DFT results

[r2SCAN ΔSCF on r2SCAN+rVV10 geometries] bare (110) surface of rutile TiO2, surface O atom (bonded to Mo of the adsorbate; 2.1 Å above the adsorbate-free surface's top heavy atom) beside reacted MoF6 (split into F4MoO (with O from the slab, on O and Ti) and 2 × F (on Ti)), surface coverage 0.87 nm⁻² (remark: its lab check passed, but had no case like this; other products may be lower): O 1s BE (vs. E_vac of the adsorbate-free surface, one-point calibration to experiment) = 536.47 eV, O 1s binding energy shift relative to the substrate peak = 0.41 eV, O 1s XPS shift due to initial-state effects, measured from the substrate's own peak = -0.08 eV, final-state contribution to the O 1s core-level shift relative to the substrate peak = 0.49 eV
[LAK ΔSCF on r2SCAN geometries] o-Hf0.5Zr0.5O2 layer with TiN(111) contacts on both sides and a surplus of 5.6 O atoms per nm², O atom (bonded to 3 Ti at 2.18 to 2.19 Å and 2 Zr at 2.27 to 2.36 Å; 2.9 Å from the defect's centre; 1.3 Å outside the electrode's outer plane that the polarization points away from) at H on O's site (1.2 Å outside the electrode's outer plane that the polarization points away from) in a stack (remark: atoms' shifts narrowly missed their lab check; one small model of the interface; the oxide has a head-to-head domain wall; the oxide's binding energies are probably too high): O 1s XPS peak position in binding energy (E_F = 0, calibrated to one measured peak) = 531.40 eV
[PBEsol ΔSCF on r2SCAN+rVV10 geometries] clean GaN(10-10) slab, O atom (in HO2; bonded to O, and to Ga of the surface) of reacted H2O2 (split into HO2 (on Ga) and H (on N)), surface coverage 1.01 nm⁻² (remark: its lab check passed, but had no case like this; other products may be lower; less sure, as electrons probably drifted into a level that the hole pulls down): O 1s BE (vs. E_vac of the adsorbate-free surface, one-point calibration to experiment) = 536.82 eV
[HSE06 ΔSCF on r2SCAN+rVV10 geometries] bixbyite Y2O3 exposing an adsorbate-free (111) plane, surface O atom (bonded to 3 Y, and to C of the adsorbate; 0.3 Å below the adsorbate-free surface's top heavy atom) beside intact adsorbed HCOOH, surface coverage 0.52 nm⁻² (remark: its lab check passed, but had no case like this; at best metastable, as a reacted form is lower): O 1s BE (vs. E_vac of the adsorbate-free surface, one-point calibration to experiment) = 535.78 eV, O 1s binding energy shift relative to the substrate peak = 2.03 eV
[HSE06 ΔSCF on r2SCAN+rVV10 geometries] hydroxylated monoclinic HfO2 (-111) facet with 2.3 terminal OH and 2.3 μ-OH groups per nm², O atom (in C6H19N3OTa; bonded to H and Ta, and to Hf of the surface; donating an H bond to O) of the adsorbed product of the step O-Ta(NMe2)4* + H2O → O-Ta(NMe2)3(OH)* + HNMe2 (earlier: Ta(NMe2)5 binds at O-H and loses NMe2 as HNMe2), surface coverage 0.76 nm⁻² (remark: its lab check passed, but had no case like this; the product may have lower forms): O 1s BE (vs. E_vac of the adsorbate-free surface, one-point calibration to experiment) = 536.47 eV, O 1s binding energy shift relative to the substrate peak = 1.27 eV
[HSE06 ΔSCF on r2SCAN+rVV10 geometries] fluorinated wurtzite-phase ZnO(10-10) carrying 11.9 F/nm², surface O atom (bonded to 3 Zn; 2.7 Å below the adsorbate-free surface's top heavy atom) beside intact adsorbed pyridine, surface coverage 0.75 nm⁻² (remark: its lab check passed, but had no case like this; the surface is metastable, as it has a lower form; a bond of the surface opens): O 1s BE (vs. E_vac of the adsorbate-free surface, one-point calibration to experiment) = 536.56 eV, O 1s binding energy shift relative to the substrate peak = -0.68 eV
[r2SCAN ΔSCF on r2SCAN+rVV10 geometries] amorphous InGaZnO4 with 6.9 OH per nm², surface O atom (bonded to Ga and In, and to Ta of the adsorbate; 0.4 Å below the adsorbate-free surface's top heavy atom) beside the adsorbed product of the step O-H* + O-Ta(NtBu)(NEt2)2* → (O)2Ta(NtBu)(NEt2)* + HNEt2 (earlier: Ta(NtBu)(NEt2)3 binds at O-H and loses NEt2 as HNEt2), coverage 0.86 per nm² (remark: its lab check passed, but had no case like this; one small patch, and a learned potential made the glass; the surface is metastable, as it has a lower form; the product may have lower forms): O 1s BE (vs. E_vac of the adsorbate-free surface, one-point calibration to experiment) = 535.10 eV, O 1s binding energy shift relative to the substrate peak = 0.55 eV, O 1s XPS shift due to initial-state effects, measured from the substrate's own peak = 0.35 eV, final-state contribution to the O 1s core-level shift relative to the substrate peak = 0.20 eV
[RPBE ΔSCF on r2SCAN+rVV10 geometries] bare Mo(110) slab, O atom (bonded to N, and to Mo of the surface) of intact adsorbed Co(CO)3(NO), surface coverage 0.89 nm⁻² (remark: its lab check passed, but had no case like this): BE(O 1s) relative to the Fermi edge with single-line experimental calibration = 530.61 eV
[HSE06 ΔSCF on r2SCAN+rVV10 geometries] clean Cu2O(111) slab, surface O atom (bonded to 2 Cu, and to Si of the adsorbate; 0.8 Å above the adsorbate-free surface's top heavy atom) beside reacted trisilylamine (split into H8NSi3 (on Cu and O) and H (on Cu)), surface coverage 0.81 nm⁻² (remark: its lab check passed, but had no case like this; another termination may be more stable; the surface is metastable, as it has a lower form; other products may be lower): O 1s BE (vs. E_vac of the adsorbate-free surface, one-point calibration to experiment) = 536.68 eV, O 1s binding energy shift relative to the substrate peak = 1.01 eV
[RPBE ΔSCF on r2SCAN+rVV10 geometries] clean RuAl(110) slab, O atom (bonded to C, and to Ru of the surface; one of 2 alike) of intact adsorbed dicobalt hexacarbonyl tert-butylacetylene, surface coverage 1.00 nm⁻² (remark: its lab check passed, but had no case like this; partly dissociated, with a bond stretched by over 18%; at best metastable, as a reacted form is lower): BE(O 1s) relative to the Fermi edge with single-line experimental calibration = 530.81 eV
[HSE06 ΔSCF on r2SCAN+rVV10 geometries] hydroxylated rutile SnO2(110) with terminal OH groups at 4.7 per nm² and bridging OH groups at 4.7 per nm², surface O atom (bonded to 2 Sn, and to Zn of the adsorbate; 0.7 Å below the adsorbate-free surface's top heavy atom) beside the adsorbed product of the step O-H* + ZnEt2 → O-ZnEt* + C2H6, surface coverage 0.78 nm⁻² (remark: its lab check passed, but had no case like this; the product may have lower forms): O 1s BE (vs. E_vac of the adsorbate-free surface, one-point calibration to experiment) = 535.77 eV, O 1s binding energy shift relative to the substrate peak = -0.26 eV
[PBEsol ΔSCF on r2SCAN+rVV10 geometries] α-cristobalite SiO2(101) with 4.9 single silanols per nm², O atom (in C13H17O4Zr; bonded to C and O; accepting an H bond from O; one of 2 alike) of the adsorbed product of the step O-Zr(MeCp)2(OMe)* + O3 → O-Zr(MeCp)(OMe)(MeCpO3)* (earlier: Zr(MeCp)2Me(OMe) binds at O-H and loses Me as CH4), coverage 0.61 per nm² (remark: its lab check passed, but had no case like this; the product may have lower forms; less sure, as electrons probably drifted into a level that the hole pulls down): O 1s BE (vs. E_vac of the adsorbate-free surface, one-point calibration to experiment) = 539.35 eV, O 1s binding energy shift relative to the substrate peak = 1.41 eV
[LAK ΔSCF on r2SCAN geometries] monoclinic HfO2(010) with molybdenum(110) top and bottom electrodes, O atom (bonded to 2 Hf at 2.08 to 2.10 Å and 2 Mo at 2.15 to 2.23 Å; 2.9 Å from the defect's centre; 1.8 Å into the monoclinic HfO2(010) from the electrode's outer plane) at N on O's site (1.4 Å outside the electrode's outer plane) in a stack (remark: atoms' shifts narrowly missed their lab check; one small model of the interface; the oxide's binding energies are probably too high): O 1s XPS peak position in binding energy (E_F = 0, calibrated to one measured peak) = 530.71 eV
[PBEsol ΔSCF on r2SCAN+rVV10 geometries] bare Co(0001) slab, O atom (bonded to H, and to 3 Co of the surface) of intact adsorbed OH, surface coverage 1.19 nm⁻²: BE(O 1s) relative to the Fermi edge with single-line experimental calibration = 531.81 eV
[r2SCAN ΔSCF on r2SCAN+rVV10 geometries] bare θ-TaN(0001), ending in Ta, O atom (in CH2O; bonded to H and C, and to Ta of the surface) of reacted HCOOH (split into CH2O (on Ta) and O (on Ta)), coverage 1.12 per nm² (remark: its lab check passed, but had no case like this; the surface is metastable, as it has a lower form; other products may be lower): BE(O 1s) relative to the Fermi edge with single-line experimental calibration = 532.66 eV
[PBEsol ΔSCF on r2SCAN+rVV10 geometries] bare Pt(111) slab, O atom (in C12H9Co2O6; bonded to C; O-C 1.17 Å; one of 4 alike) of reacted dicobalt hexacarbonyl tert-butylacetylene (split into C12H9Co2O6 (on Pt) and H (on Pt)), surface coverage 0.94 nm⁻² (remark: its lab check passed, but had no case like this; other products may be lower): BE(O 1s) relative to the Fermi edge with single-line experimental calibration = 531.10 eV
[HSE06 ΔSCF on r2SCAN+rVV10 geometries] AlN(0001), with OH on three in four of the top Al atoms and H2O on the rest, surface O atom (bonded to 2 H and Al; donating 2 H bonds to O; level with the adsorbate-free surface's top heavy atom; O-Al 1.79 Å) beside reacted acetic acid (split into C2H3O2 (on Al) and H (on O)), coverage 1.00 per nm² (remark: its lab check passed, but had no case like this; the slab has an unscreened polarization field; the surface is metastable, as it has a lower form; the slab's own field lowers the top's lines by roughly 0.55 eV against the substrate's; other products may be lower): O 1s BE (vs. E_vac of the adsorbate-free surface, one-point calibration to experiment) = 537.11 eV
[LAK ΔSCF on r2SCAN geometries] monoclinic HfO2(010) between W(110) electrodes with 5.6 more O per nm², added O atom (bonded to 3 W at 2.07 to 2.19 Å and 2 Hf at 2.28 to 2.78 Å; 1.3 Å outside the electrode's outer plane) at interstitial O (1.3 Å outside the electrode's outer plane) in a stack (remark: atoms' shifts narrowly missed their lab check; one small model of the interface; the oxide's binding energies are probably too high): O 1s XPS peak position in binding energy (E_F = 0, calibrated to one measured peak) = 530.98 eV
[HSE06 ΔSCF on r2SCAN+rVV10 geometries] OH-terminated α-Al2O3(1-102) with terminal and bridging OH densities of 4.1 and 4.1 nm⁻², respectively, surface O atom (bonded to 3 Al, and to Hf of the adsorbate; 1.2 Å below the adsorbate-free surface's top heavy atom) beside intact adsorbed HfCl4, surface coverage 0.82 nm⁻² (remark: its lab check passed, but had no case like this; a bond of the surface opens): O 1s BE (vs. E_vac of the adsorbate-free surface, one-point calibration to experiment) = 535.55 eV, O 1s binding energy shift relative to the substrate peak = -0.21 eV
[PBEsol ΔSCF on r2SCAN+rVV10 geometries] bare In0.5Ga0.5As(110), O atom (bonded to Mo) of intact adsorbed MoO2Cl2, coverage 0.69 per nm² (remark: its lab check passed, but had no case like this; the alloy is an ordered stand-in; less sure, as electrons probably drifted into a level that the hole pulls down): O 1s BE (vs. E_vac of the adsorbate-free surface, one-point calibration to experiment) = 535.71 eV
[LAK ΔSCF on r2SCAN geometries] amorphous HfO2 and amorphous SiO2 between TiN(001) electrodes with 1.7 more O per nm², O atom (bonded to 3 Hf at 1.98 to 2.45 Å; 2.7 Å from the defect's centre; 2.6 Å into the amorphous HfO2 from the electrode's outer plane) at a Ti vacancy (in the electrode's outer plane against the amorphous HfO2) in a stack (remark: atoms' shifts narrowly missed their lab check; one small model of the interface; the stack has a lower, rebuilt form; the oxide's binding energies are probably too high): O 1s XPS peak position in binding energy (E_F = 0, calibrated to one measured peak) = 530.47 eV
[r2SCAN ΔSCF on r2SCAN+rVV10 geometries] amorphous Si2N2O with 1.7 NH2, 3.4 OH and 3.4 NH per nm², surface O atom (bonded to Si, and to Hf of the adsorbate; accepting an H bond from N; 0.3 Å below the adsorbate-free surface's top heavy atom) beside intact adsorbed HfI4, coverage 0.85 per nm² (remark: its lab check passed, but had no case like this; one small patch, and a learned potential made the glass; the surface is metastable, as it has a lower form; a bond of the surface opens): O 1s BE (vs. E_vac of the adsorbate-free surface, one-point calibration to experiment) = 535.32 eV, O 1s binding energy shift relative to the substrate peak = -1.03 eV, O 1s XPS shift due to initial-state effects, measured from the substrate's own peak = -0.53 eV, final-state contribution to the O 1s core-level shift relative to the substrate peak = -0.50 eV
[r2SCAN ΔSCF on r2SCAN+rVV10 geometries] bare (0001)-oriented slab of hexagonal La2O3, surface O atom (bonded to 3 La, and to Hf of the adsorbate; 0.5 Å above the adsorbate-free surface's top heavy atom) beside intact adsorbed HfCp(NMe2)3, surface coverage 0.83 nm⁻² (remark: its lab check passed, but had no case like this; a little less sure, as it converged slowly): O 1s BE (vs. E_vac of the adsorbate-free surface, one-point calibration to experiment) = 533.86 eV
[PBEsol ΔSCF on r2SCAN+rVV10 geometries] (100)-oriented Si0.5Ge0.5 in the 2×1 dimer reconstruction with one chemisorbed Cl at every dimer atom, O atom (in OH; bonded to H, and to 2 Si of the surface) of reacted H2O2 (split into 2 × OH (on Si)), surface coverage 0.82 nm⁻² (remark: one random arrangement of the alloy; other products may be lower): O 1s BE (vs. E_vac of the adsorbate-free surface, one-point calibration to experiment) = 538.37 eV